Calculated properties

LDA on r2SCAN+rVV10 geometries run on a shorted capacitor of polar (Pca21) ZrO2 (001) between Ti-ended TiN(111) electrodes, 8 cation planes thick, rock-salt TiN strained to fit the film, abrupt single-domain model, polarization counted from cubic fluorite, with 1/2 O removed and 1/2 F added for each outermost cation at its top interface, polarized toward the top interface (remark: not checked against measurements; includes any change in the interface's reconstruction) finished: energy change from the stoichiometric interface (relative to O2 and F2 at 0 K, uncorrected) = 0.73 eV per O replaced
r²SCAN run on amorphous In-Ga-Zn-O (In:Ga:Zn = 4:1:1), O atom (bonded to 4 In; to 3 In without the defect; 3.92 Å from the defect) at an O vacancy holding one H (charge +1; as H on metal; the missing O was bonded to 3 In; nearest metals In at 2.1 Å, In at 2.2 Å, In at 2.9 Å, In at 3.7 Å and In at 3.7 Å) (remark: such values missed their lab check; a learned potential made the glass) finished: nuclear quadrupole coupling constant C_Q of ¹⁷O = -1.72 MHz, asymmetry parameter of the nuclear quadrupole interaction = 0.83
B3LYP-D4/C-PCM run on first transition structure for solution-phase (water) oxidation of the In–As linkage of In(OH)2(H2O)–AsH2, a cluster model of InAs, by H2O2, no further explicit waters, etchant at 1 mol/L, multistep oxidation; at this point: As-O forms, O-O breaks and H transfer finished: r(In–As_leaving) = 2.605 Å, modulus of the imaginary frequency ωi = 514 cm^-1
r²SCAN run on amorphous In-Ga oxide (In:Ga = 1:5), Ga atom (with a share of the trapped electrons; neighbours O at 1.95, 2.04 and 2.15 Å; nearest metal Ga at 2.50 Å; 1.75 Å from the defect) at an O vacancy holding one H (charge -1; as H on metal; the missing O was bonded to 3 Ga; nearest metals Ga at 1.8 Å, Ga at 1.8 Å, Ga at 2.0 Å, Ga at 3.3 Å and Ga at 3.6 Å) (remark: such values missed their lab check; a learned potential made the glass; metals trap two of the electrons, and in HSE06 such forms are almost never as stable as charge +1) finished: ⁷¹Ga QCC (C_Q) = -25.2 MHz, asymmetry parameter of the nuclear quadrupole interaction = 0.53
ωB97X-D3(BJ) run on the gas-phase protolysis MoO2F2 + (CH3)3CNH2 → MoO2((CH3)3CNH)F + HF finished: 298 K reaction entropy at 1 bar = -26.8 J/(mol K), vibrational zero-point term in ΔrH = -7.8 kJ/mol
TASK run on As vacancy near the interface of In0.5Al0.5As strained in-plane to the In0.5Ga0.5As(001) lattice, z = 8.1 Å into In0.5Al0.5As, with z = 0 at interface 2, site surrounded by 2 Al and 2 In nearest neighbours (remark: one site in one model; the defect moves or rebonds away from this site; includes a wider rearrangement of the stack; not converged with the cell's size; the same calculation in HSE06 missed its lab check) finished: effective U for charge state -2 = -0.31 eV
LDA run on a bilayer of GaSe-type Ga2SSe (Se-Ga-Ga-S from the bottom) on HfS2 in AbC AccA stacking, sites lettered from the bottom, anions in capitals, strained to a common lattice (remark: not checked against measurements) finished: interlayer distance between facing atomic planes = 2.955 Å, Δφ (electrostatic potential in vacuum, above minus below) = -124.5 mV, ω_shear (rigid layers) = 16.0 cm^-1, interlayer breathing mode frequency in the rigid-layer approximation = 32.1 cm^-1
r2SCAN+rVV10 run on MoCl5/Ti(0001), clean surface, intact molecule, surface coverage 0.84 nm^-2 (remark: this method missed its lab check; the slab's magnetism is unchecked; the slab's magnetism is probably much exaggerated; at best metastable, as a reacted form is lower in r2SCAN+rVV10) finished: ΔE_ads (negative means binding) = -8.86 eV
optB86b-vdW on r2SCAN geometries run on hexagonal Pd2Si (space group #189), Ru atom occupying a Pd lattice site, most stable of the symmetry-inequivalent sites (remark: not checked against measurements) finished: Ru impurity formation energy, referenced to bulk Ru and bulk Pd = 0.83 eV
HSE06+D3(BJ) run on O vacancy near the interface of amorphous Al2O3 on monolayer MoS2, at a depth of 4.4 Å in amorphous Al2O3 from interface 1, 3-fold coordinated by Al (remark: one site in one model) finished: net spin polarization N↑ − N↓ in charge state +2 = 0.00 μB, minimum Al–Al distance across the vacancy (q = +2) = 3.97 Å
r2SCAN ΔSCF run on amorphous In-Ga-Zn-O (In:Ga:Zn = 3:1:1), Ga atom (neighbours O at 1.82, 1.84, 1.84 and 1.88 Å; nearest metal Ga at 3.08 Å), undefected host, quenched structure no. 6 (remark: not checked against measurements; a learned potential made the glass) finished: XPS chemical shift ΔEb of the Ga 2p level relative to its mean in the defect-free film = -0.23 eV
HSE06 on r2SCAN geometries run on P63mc phase of InN incorporating 2.0×10²¹ Ge atoms per cm³ in place of 6.25% of its In atoms, non-SOC calculation, ordered array of neutral impurities, host at its undoped r2SCAN lattice constants (remark: not checked against measurements) finished: valence-band shift ΔEv relative to the undoped crystal, aligned at the host cores = -0.053 eV, fraction of spectral weight preserved at the valence band edge = 85 %, Ge-projected weight of the valence-band edge = 0.2 %, shift of the conduction band minimum on doping, referenced to the host atomic cores = -0.347 eV, spectral weight PKm(k) of the conduction band edge state = 95 %, Ge character of the CBM = 4.7 %
r2SCAN+rVV10 run on Ge(110), with one H on each top Ge atom, etch step (*Ge)(*GeH)2GeF + HF(g) + NH3(g) → (*GeH)2GeF2 + *GeH + NH3(g) (HF breaking the Ge-Ge back bond, with NH3 as the proton's relay), 1.36 nm² cell finished: zero-point contribution to the pre-reaction co-adsorption energy of the two molecules = 0.16 eV, ZPVE term in ΔEr (sep. reactants → sep. products) = 0.00 eV
r2SCAN+rVV10 run on GaP (110) surface, no adsorbates, etch step COF2(g) → COF (on 1 P) + F (on 1 Ga) (COF2 breaking its C-F bond), in-plane supercell area: 1.25 nm2 finished: zero-point vibrational energy correction to the reaction energy, separated reactants to product = -0.01 eV
harmonic transition-state theory on rev-vdW-DF2 run on reaction Al(C2H5)(Cp)* → Al(Cp)* + C2H5* on Al/Ir-terminated IrAl(110) (remark: this method missed its lab check on barriers; an adsorbate's ring lies on the surface, and has nearly left its metal; the barrier may be far too high, as the top wasn't joined to the reactant; no saddle, as the path falls straight to the products) finished: log10 k_fwd (s⁻¹) at 200 °C = -0.3, log10 k_fwd (s⁻¹) at 300 °C = 2.2, log10 k_fwd (s⁻¹) at 400 °C = 4.0
r²SCAN run on a-In-Ga-O (cation ratio In:Ga = 1:2), In atom (bonded to 7 O; 3.72 Å from the defect) at interstitial H (charge +1; as a hydroxyl; nearest metals In at 2.5 Å, In at 2.5 Å, In at 2.7 Å, Ga at 2.7 Å and Ga at 2.7 Å) (remark: not checked against measurements; a learned potential made the glass; without the cell's charged background, about 0.2 eV higher per unit of positive charge; with the core hole its sign may differ) finished: initial-state contribution to the In 1s binding energy shift from the average over In atoms in the defect-free film = 0.00 eV, In 1s binding energy shift without final-state effects, relative to the same atom in the absence of the defect = 0.02 eV
r²SCAN run on zincblende ZnS, Mn diffusing interstitially, path: the lowest for long-range travel, charge +2 (remark: not checked against measurements) finished: migration barrier at a hydrostatic volumetric strain of -1.5% = 0.830 eV, migration barrier at a hydrostatic volumetric strain of +1.5% = 0.805 eV, lowest migration barrier over all orientations under -2% biaxial strain in the (001) plane = 0.825 eV, lowest migration barrier over all orientations under +2% biaxial strain in the (001) plane = 0.797 eV, Em under [110] uniaxial stress at -1% strain (most favourable orientation) = 0.808 eV, Em under [110] uniaxial stress at +1% strain (most favourable orientation) = 0.802 eV
DD-PBE0 on HSE06 geometries run on diamond cubic Si, complex formed by a substitutional Sn atom and interstitial Cu, charge 0, spin 1/2, about C2v symmetry, nucleus: Cu with 9 Si at 2.44 to 2.79 Å and 1 Sn at 2.77 Å, part of the defect and with the most spin (remark: transition-metal guests' couplings missed their lab check; probably depends on the cell's size) finished: ⁶³Cu isotropic hyperfine constant = 1354 MHz, axial hyperfine parameter b of copper-63 (A∥ = a_iso + 2b) = 0.14 MHz
r²SCAN run on baddeleyite (ZrO2), Ag atom occupying a Zr lattice site finished: Bader charge of the Ag atom in charge state +1 = 1.24 e
r²SCAN run on amorphous Ga-Zn oxide (Ga:Zn = 1:1), Zn atom (bonded to 4 O; 2.98 Å from the defect) at interstitial H (charge -1; as H on metal; nearest metals Ga at 1.6 Å, Zn at 2.1 Å, Ga at 2.9 Å, Zn at 3.0 Å and Zn at 3.3 Å) (remark: not checked against measurements; a learned potential made the glass; usually not the lowest form at this charge; without the cell's charged background, about 0.2 eV higher per unit of positive charge; with the core hole its sign may differ) finished: initial-state contribution to the Zn 1s binding energy shift from the average over Zn atoms in the defect-free film = -0.04 eV, Zn 1s binding energy shift without final-state effects, relative to the same atom in the absence of the defect = -0.01 eV
HSE06 run on P42/nmc-phase ZrO2 with 6.25% La and 6.25% Sc cation substitution, compensated by vacancies on 3.12% of the O sites, zero pressure, one Zr28La2Sc2O62 SQS (remark: not checked against measurements; the tetragonal cell is distorted, and is tetragonal only on average) finished: shortest pseudocubic lattice parameter = 5.112 Å, middle pseudocubic lattice parameter = 5.121 Å, longest pseudocubic axis = 5.197 Å
PW6B95-D3(BJ)//ωB97X-D3(BJ) run on gas-phase reaction MoO2I2 + HN(CH3)2 → MoO2(N(CH3)2)I + HI (remark: the same calculation in ωB97M-V missed its lab check on transition metals' reaction enthalpies) finished: reaction enthalpy ΔHr (298 K) = 13.8 kJ/mol
r²SCAN run on interstitial O at the coincidence interface of Al3Sc(111) with O-terminated α-quartz SiO2(0001), areal solute density 1/0.87 nm⁻², commensurate 3:4 surface cells, θ = 30°, ε(SiO2) = 1.7%, 1.7% (remark: this method missed its lab check; an idealized interface, with no sites tried inside the SiO2; the partner has distorted; the fracture surfaces are metastable; may depend strongly on the coverage; a lower structure may exist; the conductor would break within itself first; the bare oxygen-rich face may have a lower form) finished: Rice-Wang change in work of separation per solute atom, solute on the Al3Sc fracture surface (negative if embrittling) = 0.37 eV, change in work of separation per unit area, solute on the Al3Sc fracture surface = 0.07 J m-2
PBEsol on r2SCAN+rVV10 geometries run on ferroelectric orthorhombic (Pca2_1) Hf0.5Zr0.5O2(001) sandwiched between short-circuited Si-terminated CoSi2(001) electrodes, 8 cation planes thick, ordered alloy, fluorite-type CoSi2 strained to fit the film, abrupt single-domain model, polarization counted from cubic fluorite, with 1/2 O removed and 1/2 N added for each outermost cation at its top interface, polarized toward the top interface (remark: not checked against measurements; the electrode is strained by up to 5.1%) finished: out-of-plane E-field in the film (negative if depolarizing) = 2.4 MV/cm
TASK on r2SCAN geometries run on GaAlAs2 in the P-4m2 structure with 6.25% substitution of Ga by Si (6.8×10²⁰ cm⁻³), ordered alloy, periodically repeated neutral dopants, lattice constants fixed at the undoped r2SCAN values, no SOC (remark: the same calculation in HSE06 missed its lab check) finished: calculated band gap change of the undoped host at the same electron concentration in a jellium background = -0.017 eV
RPBE//r2SCAN+rVV10 run on (10-10)-oriented AlN surface, otherwise free of adsorbates, reaction N2H4(g) + H* → N2H3* + H2(g) (exchange with a surface group; the molecule's H atom bonds to the surface group's H atom, and the rest of the molecule stays on the surface) at a surface Al atom, computational cell spanning 1.23 nm^2 (remark: not checked against measurements; a higher saddle may lie on the way; the barrier may be largely the molecule's release from another site; the saddle covers only a later part of the step; the saddle covers only part of the step; the saddle may be that of another motion) finished: reverse activation energy relative to the adsorbed products = 0.04 eV
binary-encounter-Bethe (BEB) theory on Hartree-Fock orbitals with an ωB97M-V threshold run on gaseous SnMe2F, name: fluorodimethyltin (remark: this method missed its lab check) finished: peak electron-impact TICS = 10.2 Å²
r2SCAN+rVV10 run on bare (100)-oriented MgO substrate, etch step SOCl2(g) → Cl (on 1 Mg) + SOCl (on 2 Mg and 1 O), with the surface's Mg-O parted (SOCl2 breaking its S-Cl bond), lateral cell size: 1.41 nm² (remark: not checked against measurements; a lower path may exist) finished: activation energy from the adsorbed state = 0.72 eV, ETS (relative to separated reactants) = -0.07 eV, back-reaction barrier = 1.39 eV, overall forward barrier (maximum energy rise between any two states in reaction order) = 0.72 eV
r2SCAN with half a core hole run on a-InGaZnO4 model prepared by cooling at 3 K/ps, O atom (of those within 4 Å) whose 1s level changes most at an O vacancy (charge 0) (remark: such values missed their lab check; a learned potential made the glass; some sites may ionize in a larger cell; some sites include a lasting rearrangement of the glass) finished: mean O K-edge absorption centroid energy of the 5 O atoms bonded to 1 In and 2 Ga (window 528–548 eV, broadening 1 eV, energy scale calibrated to the measured peak of ZnO) = 539.11 eV, mean O K-edge centroid energy for O bonded to 1 In, 1 Ga and 1 Zn (6 sites, 528–548 eV window, 1 eV broadening, calibrated against the experimental ZnO peak) = 538.81 eV, O K-edge onset shift relative to the same atom without the defect, averaged over 31 sites = -0.46 eV, chemical shift of the O K absorption edge onset relative to the same atom with no defect (bottom of the range over 31 sites) = -1.18 eV, O K-edge XANES onset shift vs. the same atom without the defect (max of 31 sites) = 0.14 eV, O K-edge NEXAFS onset shift scatter (1σ, N = 31 sites) = 0.34 eV
r2SCAN on HSE06 geometries run on zircon (ZrSiO4), complex formed by interstitial H and interstitial H, charge -1, spin 1/2, about C1 symmetry, nucleus: H with 1 H at 0.74 Å and 1 Zr at 2.29 Å, part of the defect, 2.74 Å from the atom with the most spin (remark: this charge is never the stable one) finished: ¹H isotropic hyperfine coupling constant = 11.9 MHz, axial component b of the ¹H hyperfine tensor (with A∥ = a + 2b) = -3.97 MHz, Voronoi spin population of the atom = 0.032 electrons
binary-encounter-Bethe (BEB) theory on G0W0 levels//ωB97X-D3(BJ) run on gaseous SiH(NMe2)3, name: tris(dimethylamino)silane (3DMAS) (remark: not checked against measurements) finished: electron impact energy at maximum σ_ion = 72 eV
r²SCAN run on a-Ga-Zn-O (cation ratio Ga:Zn = 1:5), O atom (bonded to 4 Zn; 2.80 Å from the defect) at interstitial H (charge +1; as a hydroxyl; nearest metals Zn at 2.4 Å, Zn at 2.4 Å, Zn at 2.5 Å, Zn at 2.6 Å and Zn at 2.8 Å) (remark: not checked against measurements; a learned potential made the glass; includes a lasting rearrangement of the glass; without the cell's charged background, about 0.2 eV higher per unit of positive charge; with the core hole its sign may differ) finished: initial-state contribution to the O 1s binding energy shift from the average over O atoms in the defect-free film = 0.00 eV, O 1s binding energy shift without final-state effects, relative to the same atom in the absence of the defect = -0.19 eV